Computed values

| crystal | symmetry | method | result | expt. |
|---|---|---|---|---|
| NbCo3P2 | Pmn21 | r²SCAN+rVV10 | mean atomic volume 12 Å³/atom | - |
| NaNi3O6 | C2/m | r²SCAN+U+rVV10 | decomposition energy ΔE<sub>d</sub> (compound minus competing phases) 31 meV/atom | - |
| V2O5 | P321 | r²SCAN+rVV10 | K<sub>0</sub> 7 GPa | V2O5 (Pmmn): bulk modulus = 50 GPa |
| hexagonal Co<sub>2</sub>Ge | P6<sub>3</sub>/mmc | r²SCAN | mean atomic volume 12 Å³/atom | - |
| LiMo3Se3 | P-3 | r²SCAN+rVV10 | shear modulus μ 18 GPa; Young's modulus E 47 GPa | - |
| W<sub>2</sub>ScN<sub>5</sub> | R32 | r²SCAN | E<sub>form</sub> -0.6 eV/atom | - |
| Mn<sub>2</sub>CaAs<sub>2</sub> | P-3m1 | r²SCAN | K<sub>0</sub> 59 GPa | - |
| SnGe<sub>2</sub> | P-1 | r²SCAN | E<sub>form</sub> 0.0 eV/atom | - |
| FeKS<sub>2</sub> | C2/c | HSE06 | computed minimum direct band gap 2.63 eV | - |
| Cu3ZnO4 | P2/c | r²SCAN | total magnetic moment per atom 0.0 μB per atom | - |
| Fe<sub>2</sub>Cu<sub>4</sub>O<sub>5</sub> | C2 | r²SCAN+U | site magnetic moment (max.) 3.64 μB; saturation magnetic polarisation J<sub>s</sub> 0.00 T; lowest energy among non-FM spin configurations, referenced to FM -284.9 meV per magnetic atom | - |
| V<sub>5</sub>Nb<sub>2</sub>O<sub>10</sub> | P-1 | r²SCAN | D<sub>calc</sub> 5.25 g/cc; decomposition energy ΔE<sub>d</sub> (compound minus competing phases) 92 meV/atom; energy of cohesion 6.32 eV/atom | - |